DFT results

Calculations on CNH on the Al/Cu-terminated η2-CuAl(001) surface, with a the longest and b the shortest cell axis with rev-vdW-DF2 yield a nearest surface Al distance from adsorbate C of 1.94 Å, a nearest surface Cu distance from adsorbate C of 1.97 Å, a nearest surface Al distance from adsorbate N of 2.00 Å, a C–N bond distance in the adsorbate of 1.47 Å and a N–H bond distance in the adsorbate of 1.03 Å.